Computed values

crystal; symmetry; method; result
Co5CuAl6; #65; SevenNet-0 (machine-learned potential); "GH 58.00 GPa; Hill-averaged Young's modulus 156.2 GPa; Poisson's ratio νH in the Hill approximation 0.346; longitudinal sound velocity vl (polycrystalline) 6.386 km s⁻¹; shear sound speed (polycrystalline) 3.095 km s⁻¹; θD from elastic constants 453.7 K"
WTiCSi; #160; PET-MAD-S 1.6 (machine-learned potential); "GH 96.13 GPa; Hill-averaged Young's modulus 248.4 GPa; elastic modulus C11 296.9 GPa; elastic modulus C12 116.7 GPa; elastic modulus C13 156.1 GPa; elastic modulus C33 361.1 GPa"